First-principles data

Pt2FeZr [C2/m] by HISS (remark: doubtful) -> V/N 15.9 A^3/atom
CuRu [P4mm] by r2SCAN -> computed E_g 0.00 eV
Zn2BaSb [P4mm] by r2SCAN -> E_form -0.29 eV per atom
AlY3N [Pm-3m] by LDA -> VRH Poisson's ratio 0.204, polycrystalline longitudinal sound velocity 6.345 km/s, v_t (polycrystal) 3.870 km/s, θ_D from the mean sound velocity 465.1 K
AgTaO3 [C2/m], +1.6% biaxial strain in the (010) plane by HSE06 -> computed E_g 3.19 eV
CuNi2Ru [P-6m2] by r2SCAN -> V/N 11.6 A^3/atom
RbCsAg3AuAs2 [Cm] by r2SCAN -> ρ 5.435 g/cc, mean NN distance 2.781 Å, lattice parameter a 16.60 Å, b-axis length 5.805 Å, unit-cell parameter c 5.883 Å, β (conventional cell) 106.7 deg
BaSc2S2Se2 [Cccm] by r2SCAN -> one-third of the trace of the high-frequency dielectric tensor 4.868, directionally averaged long-wavelength refractive index 2.206
ScTlF6 [R-3] by r2SCAN -> ρ 4.928 g/cc, mean NN distance 2.037 Å, shortest bond length from F to its first coordination sphere 2.018 Å, d_max from F to its first coordination shell 2.165 Å
LiLa2C3O9F [P-6m2] by vdW-DF2 -> V/N 12.6 A^3/atom
Sn2GeSi7 [R3m] by LDA -> V/N 22.4 A^3/atom
Sc2CSb [P63/mmc] by MS1 -> D(E) averaged from about 0.2 eV below to about 0.2 eV above E_F 0.284 states/eV per atom
Al4Ti5Y [P4/mmm] by PBEsol -> bulk modulus K 103 GPa
NiRhCaSi2 [I-4m2] by PBEsol (remark: without LO-TO splitting) -> highest-frequency Γ mode without LO–TO splitting 394 cm-1
MgLaNi2P2 [P-3m1] by r2SCAN (remark: without LO-TO splitting) -> highest-frequency Γ mode without LO–TO splitting 311 cm-1
TiLaAgO4 [P4/nmm] by HSE06 -> computed smallest valence-to-conduction band gap at the same k-point 2.724 eV
Cu2CdGeS2Te2 [Fmm2] by LDA (remark: doubtful: it includes the strain energy of another functional's geometry) -> E_form -0.25 eV per atom
zinc-blende tin carbide by r2SCAN -> Voigt–Reuss–Hill shear modulus 92.86 GPa, E_VRH 227.2 GPa, highest phonon frequency at q = 0 for the cell used in the calculation 639.2 cm-1, ΔH_mix from the Fd-3m end members C and Sn 696.7 meV per atom, VRH Poisson's ratio 0.223, polycrystalline longitudinal sound velocity 6.219 km/s
WAlCN [P3m1] by MS2 (remark: doubtful: it includes the strain energy of another functional's geometry) -> E_form -0.21 eV per atom
CdSn3O4 [Amm2], +2% biaxial strain in the (001) plane by r2SCAN+D3(BJ) -> D(E) averaged from about 0.2 eV below to about 0.2 eV above E_F 0.023 states/eV per atom, total energy per atom referenced to zero strain 6.531 meV per atom, avg. in-plane stress (+ = tension) 2.948 GPa
Zn5Mg2STe6 [R3m] by PET-OMat-S (machine-learned potential) -> Voigt–Reuss–Hill shear modulus 17.40 GPa, E_VRH 45.66 GPa, elastic stiffness c11 65.87 GPa, elastic stiffness c12 28.80 GPa, elastic stiffness c13 23.68 GPa, elastic stiffness c33 80.88 GPa
Zn3Hg3Mg2Te8 [P3m1] by r2SCAN -> reciprocal of the direction-averaged inverse hole effective mass 0.208 m0
Au4PdY [R3m] by HSE06 -> V/N 19.0 A^3/atom
GaAl3As2Bi2 [Cm] by PBEsol+D3(BJ) -> V/N 26.4 A^3/atom